| Crystal | System | Functional | Remark | Result |
|---|---|---|---|---|
| diffusion of the pair of substitutional Ru and a vacancy on Al sites along the Σ3 (112)[1-10] symmetric tilt grain boundary in CsCl-type IrAl | - | r2SCAN | not checked against measurements; the defect's lowest form includes an antisite, and might come apart; a path might leave an antisite behind; not relaxed in its magnetic state; may depend on the cell's width | migration barrier Em, [11-1] direction 3.55 eV; excess migration barrier over bulk for the easiest direction -1.24 eV; migration barrier in the easiest direction minus the bulk's, plus the segregation energy -1.80 eV |
| polar Pca2₁ Hf0.5Zr0.5O2 containing Sr on 3.12% of cation sites together with compensating O-site vacancies on 1.56% of O sites | biaxially strained (+2%) (111) film, single Zr16Hf15SrO63 SQS, coherent polarization reversal by exchange of the polar and nonpolar spacer layers | HSE06 on r2SCAN+rVV10 geometries | not checked against measurements; may be too low, as this method's own top may lie elsewhere; another path to the same state is lower | polarization reversal barrier 37.1 meV per formula unit |
| H interstitial in amorphous SnO2 | mean of the values at the individual sites | HISS | a learned potential made the glass; not checked against measurements; only 6 of 18 sites gave a value; in r2SCAN it would probably ionise first at some sites | minimum single-hop migration barrier of H among metal sites, q = -1 0.89 eV |
| CO2 on the Al/Cu-terminated (101) facet of the θ phase of CuAl2 | - | optB88-vdW//rev-vdW-DF2 | the same calculation in rev-vdW-DF2 missed its lab check on binding energies | harmonic ΔG_ads at 200 °C, 10 Pa 0.36 eV; harmonic ΔG_ads at 300 °C, 10 Pa 0.61 eV; harmonic ΔG_ads at 400 °C, 10 Pa 0.85 eV |